fragmentation of gaseous SiO⁺ to Si⁺ and neutral O by ωB97M-V//ωB97X-D3(BJ) (remark: not checked against measurements) => dissociation energy at 0 K 4.65 eV
amorphous In-Ga-O with In:Ga = 1:1, In atom (bonded to 6 O at 2.10 to 2.47 Å), pristine structure from quench run 1 by HSE06 on r²SCAN geometries (remark: such values missed their lab check, which had only other elements; a learned potential made the glass; the sign means little, as η is near 1) => quadrupole coupling C_Q of ¹¹⁵In 157 MHz